At the r2SCAN+D3(BJ) level, monoclinic In₂Ga₄Se₃S₃ [Cm, no. 8] shows a heat of formation of -0.7 eV per atom.
According to r2SCAN, monoclinic In₅P₃Sb₂ [Cm, no. 8] has a heat of formation of -0.3 eV per atom.
According to MACE-MPA-0 (machine-learned potential), Y4Hf2TiSnO14 [C2/m] has a heat of formation of -3.4 eV per atom.
At the LDA level, trigonal Pb₃Sn₂GeP₆ [P31m, no. 157] shows a heat of formation of 0.1 eV per atom.
According to LDA, monoclinic GeSi₂N₄ [P2₁/m, no. 11] has a heat of formation of -1.1 eV per atom.
At the PBEsol level, Sc4AlRu3 [Im-3m] shows a heat of formation of -0.5 eV per atom.
At the r2SCAN level, monoclinic gallium aluminum phosphide (GaAlP₂) [Cm, no. 8] (remark: doubtful: it includes the strain energy of another functional's geometry) shows a heat of formation of -0.6 eV per atom.
At the PBEsol level, monoclinic intermetallic CoNi₅Cu₂ [Pm, no. 6] shows a heat of formation of 0.0 eV per atom.
According to WC, trigonal intermetallic Ru₃TiAl₂ [P3̄m1, no. 164] (remark: doubtful: it includes the strain energy of another functional's geometry) has a heat of formation of -0.7 eV per atom.
At the PBE level, rhombohedral titanium nickel silicide (TiNiSi₄) [R3̄m, no. 166] shows a heat of formation of -0.3 eV per atom.
At the r2SCAN level, orthorhombic zirconium scandium gallium telluride (ZrSc₅GaTe₂) [Amm2, no. 38] shows a heat of formation of -0.8 eV per atom.
According to PBEsol, orthorhombic W₂GeSi₃ [Amm2, no. 38] has a heat of formation of -0.3 eV per atom.